Calculated properties

* Mg2SnGeN4 [Pmn21], Ge vacancy: r2SCAN with HSE06 band edges zero phonon line (hole capture at charge +1) 1.42 eV, relaxation energy (hole capture at charge +1) 0.49 eV, mean phonon energy (hole capture at charge +1) 75 meV, lower bound on the Huang Rhys factor (hole capture at charge +1) 6.6, classical barrier to nonradiative capture (hole capture at charge +1) 0.44 eV, emission peak if radiative (hole capture at charge +1) 0.93 eV